Calculated properties

When Y4In3BN8 in P3m1, No. 156 (at 5 GPa) is calculated with r²SCAN, the m_h* (harmonic average over directions) is 4.348 m0. When CoNbSi in R-3m, No. 166 is calculated with GGA-PBEsol, the enthalpy of formation is -0.23 eV per atom. We ran RPA@r²SCAN on Ba2AuN in R3m and found that its ΔE relative to R-3m is 0.95 meV/atom. When σ-Ta2Al in P42/mnm (+1.2% biaxial strain in the (001) plane) is calculated with SevenNet-0 (machine-learned potential), the strain energy per atom is 3.716 meV/atom and the direction-averaged in-plane stress σ_ip (positive for tension) is 2.859 GPa.